First-principles data

Q: What does LAK give for Mo3N2 (R-3m)?
A: The density of states within about 0.2 eV of the Fermi level is 0.640 states/eV per atom.

Q: What does rSCAN give for Pt4TiSi3 (platinum titanium silicide) (Pm)?
A: The density of states within about 0.2 eV of the Fermi level is 0.319 states/eV per atom.

Task: estimate the DFT-PBEsol result for carborundum (Pm).
Answer: density of states within about 0.2 eV of the Fermi level 0.232 states/eV per atom

Task: estimate the DFT-PBEsol result for TiNiSi2 (titanium nickel silicide) (Pmn2_1) (+1.6% (001) biaxial strain, out-of-plane dimension fixed).
Answer: density of states within about 0.2 eV of the Fermi level 0.385 states/eV per atom, energy relative to the unstrained cell 7.499 meV/atom and mean in-plane stress, positive in tension 5.928 GPa

Task: estimate the DFT-r2SCAN result for PtIrNi2Si4 (platinum iridium nickel silicide) (Pm).
Answer: density of states within about 0.2 eV of the Fermi level 0.265 states/eV per atom

Task: estimate the DFT-r2SCAN result for GeSiCSn (R3m).
Answer: density of states within about 0.2 eV of the Fermi level 0.355 states/eV per atom and mean Fermi velocity 8.334 10⁵ m/s

Q: What does DFT (LDA) give for Ta2NbSi6 (C222) (+2.4% uniaxial strain along [010], other dimensions held)?
A: The density of states within about 0.2 eV of the Fermi level is 0.345 states/eV per atom.

Q: What does PBE+D3(BJ) give for ordered ZrS1.5Se0.5 (P3m1) (remark: doubtful)?
A: The density of states within about 0.2 eV of the Fermi level is 0.195 states/eV per atom.